{"formula": "Bi2Se6Sr3", "sg": "R-3m", "case": "-0.5% axial strain in the [1-100] direction", "xc": "r2SCAN+D3(BJ)", "V/N [Å³ per atom]": 30}
{"formula": "rhombohedral tricalcium silicate", "sg": "R3m", "case": "-0.5% axial strain in the [0001] direction", "xc": "DFT (r2SCAN)", "a-axis length [Å]": 7.126, "unit-cell parameter c [Å]": 25.02, "volumetric mass density [g/cc]": 3.101, "mean nearest-neighbor separation [Å]": 1.951, "shortest Si nearest-neighbour distance [Å]": 1.617, "longest Si–X distance (X = first-shell neighbor) [Å]": 1.656, "experiment": "unstrained Ca3SiO5 (R, R3m): a = 7.057, c = 24.974 Å (single crystal, stabilized with Sr, single-crystal X-ray diffraction); unstrained Ca3SiO5 (hexagonal, R3m): density = 3.224 g/cm³"}
{"formula": "L21 InPd2Zr", "xc": "HISS", "N(E) within ~0.2 eV of EF [states/eV per atom]": 0.499, "avg. Fermi velocity vF [10⁵ m/s]": 5.315}
{"formula": "HgMgP4Si2", "sg": "I-4", "xc": "DFT-PBEsol", "modulus of rigidity (Hill average) [GPa]": 37.17, "Hill Young's modulus EH [GPa]": 96.68, "single-crystal elastic constant C11 [GPa]": 119.8, "single-crystal elastic constant C12 [GPa]": 61.76, "single-crystal elastic constant C13 [GPa]": 65.71, "single-crystal elastic constant C33 [GPa]": 102.4}